short-circuited capacitor of wurtzite Al0.67Sc0.33N (0001) between a Pt(111) bottom electrode and an Au(111) top electrode, 8 cation planes thick, ordered alloy with zigzag chains of the rarer cation, fcc Pt and fcc Au strained to fit the film, abrupt single-domain model, polarized away from the top interface by spin-polarized r²SCAN+rVV10 on geometries relaxed without spin (remark: the same calculation in HSE06 missed its lab check) → electron barrier height for polarization directed away from the interface 2.31 eV, Schottky barrier for electrons Φ_Bn (P toward the contact) 2.11 eV, p-type Schottky barrier with polarisation pointing away from the interface 0.93 eV, p-type Schottky barrier with polarisation pointing towards the interface 1.14 eV
non-crystalline In–Ga–Zn oxide with [In]:[Ga]:[Zn] = 3:1:1, O atom (of a hydroxyl; neighbours Ga at 1.93 Å (which has 5 O), Ga at 2.11 Å (6 O), In at 2.62 Å (6 O); H at 0.982 Å; 0.98 Å from the defect) at interstitial H (charge +1; as a hydroxyl; nearest metals Ga at 2.4 Å, In at 2.6 Å, Ga at 2.6 Å, In at 2.9 Å and In at 2.9 Å), broadening = 1 eV, energy calibrated to expt. ZnO peak by r²SCAN with a full core hole (remark: not checked against measurements; a learned potential made the glass) → cross-section at the top of the only O K-edge NEXAFS peak 1.22 Mb
surface decomposition of MoOI4* to MoOI3* + I* on the Si termination of Mo5Si3(110) by optB88-vdW//rev-vdW-DF2 (remark: this method puts whole depositions too far uphill) → ΔE_rxn (species adsorbed separately) -1.29 eV
amorphous In-Ga-Zn oxide (In:Ga:Zn = 1:2:1), Ga atom (bonded to 4 O; 2.37 Å from the defect) at interstitial H (charge -1; as a hydroxyl; nearest metals Ga at 2.4 Å, Ga at 2.5 Å, In at 3.1 Å, Ga at 3.3 Å and Ga at 3.3 Å) by HSE06 on r²SCAN geometries (remark: such values missed their lab check; a learned potential made the glass; metals trap two of the electrons, and in HSE06 such forms are almost never as stable as charge +1; includes a lasting rearrangement of the glass) → ⁷¹Ga C_Q -9.1 MHz
(001)-oriented polar orthorhombic ZrO2 film (space group Pca2_1) between two short-circuited CoAl(110) electrodes, 8 cation planes thick, CsCl-type CoAl strained to fit the film, abrupt single-domain model, polarization counted from cubic fluorite, polarized from bottom to top, with one O moved from the film's outermost layer into the electrode at the bottom interface, one per 80 Å², neutral cell by PBEsol with a finer k-mesh on r²SCAN+rVV10 geometries (remark: the same calculation in r2SCAN+rVV10 missed its lab check; the electrode is strained by up to 6.5%; an energy is sensitive to spin) → reaction energy for oxygen transfer from the film into the electrode 3.12 eV
sphalerite (zinc sulfide), interstitial Si atom by r2SCAN (remark: the spin is unsure; a lower state may be missing) → number of unpaired spins in charge state 0 0.0, number of unpaired spins in charge state -1 1
F-43m ZnTe containing 2.8×10²⁰ cm⁻³ of N_Te defects (1.56% of Te sites), neutral dopant repeated periodically, cell clamped at the dopant-free r2SCAN+rVV10 lattice, SO coupling ignored by LAK on r²SCAN geometries (remark: not checked against measurements) → rigid-band Fermi energy measured downward from the valence band edge of the dopant-free host at matched hole density 0.102 eV, rigid-band density of states at the Fermi level of the undoped host at the same hole concentration 4.2e+21 per eV per cm³
[Hf(C2H3O2)2(OH)4]2− in water, distorted pentagonal bipyramidal, singlet, ligand bound by 3 carboxyl O; ligand, in any protonation state: acetate by ωB97M-V/SMD//B3LYP-D4 with no outer waters → lowest Hf–O(carboxyl) Wiberg bond index 0.26, maximum bond order (Wiberg) between Hf and a coordinated carboxyl O 0.42, WBI_min(Hf–OH) 0.68, greatest Wiberg bond index from Hf to a hydroxido ligand 0.71
hexagonal tantalum disilicide (P6_222), vanadium diffusing by the vacancy mechanism, Ta-site substitutional–vacancy pair, vacancy also on the Ta site by r2SCAN → net atomic charge of V from Bader analysis, lowest-energy state 0.90 e, magnetic moment of V in the lowest-energy state 0 μ_B, ΔV_rel (ground state) -9.8 Å3, shortest V-Si distance in the lowest-energy state 2.51 Å, shortest V-Ta distance in the lowest-energy state 3.22 Å
parallel bilayer WSi2N4, AbBcBbA BcCaCcB → AbBcBbA CaAbAaC sliding, out-of-plane pressure of 4 GPa, stacking labeled bottom to top, anions in uppercase by optB86b-vdW (remark: not checked against measurements; this method probably binds layers somewhat too strongly) → barrier height along the sliding path 25.86 meV per unit cell, activation energy per unit area for layer sliding 3.531 meV Å⁻²
polar orthorhombic Hf0.5Zr0.5O2(001) thin film (space group Pca2_1) with silicon-terminated CoSi2(001) top and bottom electrodes shorted together, 8 cation planes thick, ordered alloy, fluorite-type CoSi2 strained to fit the film, abrupt single-domain model, polarization counted from cubic fluorite, with 1/2 O removed and 1/2 N added for each outermost cation at its top interface, polarized away from the top interface, planes counted from the interface that the polarization points away from by r²SCAN+rVV10 (remark: not checked against measurements; the electrode is strained by up to 5.1%) → mean net Bader charge on the cations of cation layer 7 2.66 e, mean net Bader charge on the cations of cation layer 8 2.30 e
the reaction cyclo[C(CH2CH3)CH2CH2CH2CH]* → cyclo[C(CH2CH3)CH2CH2CHCH]* + H* on Rh(100) by rev-vdW-DF2 (remark: this method missed its lab check) → forward activation barrier from the adsorbed reactant 0.28 eV, transition-state energy referenced to the vapor-phase reactant -1.35 eV
a-ZnSnO3, one H2O molecule, at one cell's bottleneck, in a ring of 3 Sn, 2 Zn and 5 O atoms, centred 1.67 Å from the nearest atom of the undisturbed glass, closest contact H to O 1.27 Å, at the transition state by r²SCAN+rVV10 (remark: a learned potential made the glass; bonds of the glass change; for the intact gas, which may also react with the glass) → net charge of the molecule from Bader analysis -0.04 e, greatest distance between bonded atoms of the molecule 1.078 Å, Δr_max of the host atoms 1.12 Å, strain energy E_strain of the host glass 2.78 eV
wurtzite ZnS doped with 33.3% Ca on the cation sites, σ = 0, Zn32Ca16S48 SQS (one configuration), lowest path found for P reversal of 48 f.u., no constraint on the path by PBEsol (remark: not checked against measurements) → polarization reversal barrier 29.9 meV per formula unit
α-alumina (R-3c), pair made of Hf at the Al position and an O interstitial, charge +2, C1 symmetry, local vibrational mode: the only one, mainly a stretch of O-O by RPBE at r²SCAN's lattice (remark: its lab check passed, but had no case like this) → harm. freq. 1006 cm-1
Si–N bond cleavage in the silicon nitride cluster model Si(NH2)2(OH)-NH2 by F⁻ with NH4⁺ in aqueous solution, explicit solvation by 3 extra waters, 1 molar etchant in preassociated form, associative channel by ωB97M-V/SMD//B3LYP-D4 (remark: this method missed its lab check; the change with temperature is unreliable; ωB97M-V's Si-N barriers are far below those from measured etch rates) → Gibbs free energy barrier at 80 °C (largest rise from the reactants or any preceding minimum) 38.5 kJ/mol, lg(k/s⁻¹) per bond from Eyring theory at 80 °C and c(preassociated etchant) = 1 mol/L 7.2
hexagonal niobium disilicide (P6_222), Pt diffusing by the vacancy mechanism, Nb sublattice, paired with V_Nb, rich limits at the elemental references or the onset of spontaneous vacancy formation, other compounds not considered by r2SCAN (remark: this method missed its lab check; an upper bound; diffusion in real samples may be far faster) → Q with thermal equilibrium vacancies (Nb-rich limit) 8.46 eV, Q with thermal equilibrium vacancies (Si-rich limit) 6.85 eV
amorphous In-Ga-Zn oxide (In:Ga:Zn = 1:1:2), H atom (of a hydroxyl; nearest O at 1.015 and 1.60 Å; its O has Ga at 1.85 Å (which has 4 O), Zn at 2.20 Å (4 O), In at 2.22 Å (5 O)) at interstitial H (charge +1; as a hydroxyl; nearest metals Ga at 2.5 Å, In at 2.7 Å, Zn at 2.7 Å, Zn at 2.7 Å and Zn at 2.9 Å) by r2SCAN (remark: such values missed their lab check, which had only other elements; a learned potential made the glass) → nuclear quadrupole coupling constant C_Q of ²H 0.162 MHz, η_Q 0.05
normal near-interface Si-Si bond with Cl introduced at the site in model 3 of the SiO2/Si(001) stack, distance from interface 1 into the Si: 1.6 Å by HSE06 (remark: one site in one model; shallow levels aren't counted; the passivant doesn't stay bonded at the defect; the defect moves or rebonds away from this site; its depth differs with its charge) → equilibrium charge state at E_F = E_VBM of Si 1 e, equilibrium charge state at E_F = E_C in Si -1 e
gaseous Ni(acac)2, name: bis(acetylacetonato)nickel by G0W0@ωB97X-D3(BJ)//ωB97X-D3(BJ) (remark: not checked against measurements; a ground state's spin is unsure; spin-contaminated) → ionisation energy of occupied level 19, counted from the highest, degenerate levels grouped 14.3 eV, ionisation energy of occupied level 20, counted from the highest, degenerate levels grouped 14.6 eV, ionisation energy of occupied level 21, counted from the highest, degenerate levels grouped 14.9 eV, ionisation energy of occupied level 22, counted from the highest, degenerate levels grouped 15.0 eV, ionisation energy of occupied level 23, counted from the highest, degenerate levels grouped 15.2 eV, ionisation energy of occupied level 24, counted from the highest, degenerate levels grouped 16.0 eV
the transition state of the gas-phase ligand exchange Rh(EtCp)(CO)2 + AlCl3 → RhCl(CO)2 + Al(EtCp)Cl2, singlet path, step 1 of 2 by ωB97X-D3(BJ) → r_Rh–C (bond cleaved in the reaction) 2.23 Å, Mayer bond order of the Rh–C bond broken in the reaction 1.18, r_Al–Cl (bond cleaved in the reaction) 2.17 Å, Mayer bond order of the Al–Cl bond broken in the reaction 0.88, Rh-Cl internuclear distance for the bond formed in going from reactants to products 2.92 Å, rhodium-chlorine bond order from Mayer analysis for the bond that the reaction forms 0.25
cubic RuTi intermetallic (Pm-3m), Sb diffusing by the vacancy mechanism, Ru-site substitutional–vacancy pair, vacancy also on the Ru site by r2SCAN (remark: a structure wasn't relaxed in its final electronic state) → Bader charge on Sb at the saddle point -1.04 e, transition-state antimony magnetic moment 0 μ_B, transition-state relaxation volume 9.5 Å3, minimum Sb-Ti distance at the transition state 2.74 Å, minimum Sb-Ru distance at the transition state 3.01 Å
H interstitial in amorphous In-Al-Zn-O (In:Al:Zn = 3:1:2), sample size 18 (sites that can act as electron traps), Fermi level at E_C by HSE06 (remark: a learned potential made the glass; not checked against measurements) → share of sites most stable in charge state +1 100 %
ZrO2(-111) (monoclinic, hydroxylated, bridging OH at 4.5 nm⁻²), Cl atom (bonded to Si) of intact adsorbed SiH2Cl2, areal coverage of 0.75 per square nanometer by r²SCAN ΔSCF on r²SCAN+rVV10 geometries (remark: not checked against measurements; at best metastable, as a reacted form is lower; a bond of the surface opens) → E_B(Cl 2p3/2) − E_B(Cl 2p3/2, Cl bonded to Si in SiH2Cl2 gas) -3.54 eV, Cl 2p3/2 BE shift, initial-state part (reference: Cl bonded to Si in gas-phase SiH2Cl2) -2.11 eV, Cl 2p3/2 BE shift due to final-state effects, referenced to Cl bound to Si in SiH2Cl2 vapor -1.43 eV
polar Pca2₁ ZrO2 containing In on 6.25% of cation sites together with compensating O-site vacancies on 1.56% of O sites, (111) thin film under 0% biaxial strain, one quasirandom Zr30In2O63 supercell by HSE06 on r²SCAN+rVV10 geometries (remark: not checked against measurements) → computed bandgap (counting any defect levels) 5.0 eV
hexagonal molybdenum phosphide (P-6m2), free-standing wire, 2.05 nm across and running along [0001],, 73-atom Mo37P36 repeat unit by PBEsol on rescaled r²SCAN geometries (remark: this method missed its lab check on elements' work functions) → electron work function 4.52 eV
reaction MoCp(CO)(NO)* → Mo(CO)(NO)* + (Cp)* on Mo(111) by RPBE//rev-vdW-DF2 (remark: DFT didn't follow the whole path) → forward activation barrier from the adsorbed reactant 1.51 eV
AlN(0001) slab with a mixed top termination of 75% Al–NH2 and 25% Al–NH3, O atom (in CO2; bonded to C, and to Al of the surface) of reacted CO2 (turned into CH2NO2 (with NH2 from the slab, on Al)), areal coverage of 1.00 per square nanometer by r²SCAN ΔSCF on r²SCAN+rVV10 geometries (remark: its lab check passed, but had no case like this; the slab has an unscreened polarization field; the slab's own field lowers the top's lines by roughly 0.55 eV against the substrate's; other products may be lower) → O 1s BE (vs. E_vac of the adsorbate-free surface, one-point calibration to experiment) 536.14 eV
amorphous In-Ga oxide (In:Ga = 2:1), In atom (bonded to 6 O; 3.90 Å from the defect) at an O vacancy (charge +2; the missing O was bonded to 3 Ga; nearest metals Ga at 2.2 Å, Ga at 2.5 Å, Ga at 2.6 Å, Ga at 2.8 Å and Ga at 3.1 Å) by HSE06 on r²SCAN geometries (remark: such values missed their lab check, which had only other elements; a learned potential made the glass; the structure isn't a minimum in HSE06; the sign means little, as η is near 1) → ¹¹⁵In NMR quadrupolar coupling parameter C_Q -194 MHz
amorphous InGaZnO4 with 6.9 OH per nm², band of the C-N stretch of NH bonded to C and Si (mixed with the rock of CH3 bonded to C; Si-N stretch of NH bonded to C and Si; one mode per cell) at the reacting site before the step O-H* + O-SiH2(NHtBu)* → (O)2SiH2* + tBuNH2 (earlier: SiH2(NHtBu)2 binds at O-H and loses NHtBu as tBuNH2), 1.2 nm² cell by PBEsol (remark: such values missed their lab check in r2SCAN+rVV10; one small patch, and a learned potential made the glass) → harm. freq. 979 cm-1
amorphous In-Ga-Zn oxide (In:Ga:Zn = 2:3:1), O atom (of a hydroxyl; neighbours Ga at 1.88 Å (which has 4 O), In at 2.15 Å (6 O); H at 0.988 Å; 0.99 Å from the defect) at interstitial H (charge +1; as a hydroxyl; nearest metals Ga at 2.4 Å, In at 2.5 Å, Ga at 2.5 Å, Ga at 2.8 Å and Ga at 3.0 Å), 1 eV broadening, energy scale calibrated to ZnO's measured peak by LAK with a full core hole on r²SCAN geometries (remark: not checked against measurements; a learned potential made the glass; includes a lasting rearrangement of the glass) → cross-section at the top of the only O K-edge NEXAFS peak 1.26 Mb
Br-covered Si(001)-2×1, neutral N atom on Si's site, 2.36 nm² cell by rev-vdW-DF2//r²SCAN+rVV10 (remark: r2SCAN+rVV10 missed its lab check; includes a rearrangement of the surface) → segregation energy from layer 9 to layer 3 (between dimer rows), negative if favorable 0.17 eV, ΔE(9→3) under a dimer row, negative when favorable -0.39 eV, layer-9-to-layer-4 segregation energy, inter-row position, negative values favour segregation 0.17 eV, segregation energy from layer 9 to layer 4 (beneath a dimer row), negative if favorable -0.28 eV, segregation energy from layer 9 to layer 6, negative if favorable 0.00 eV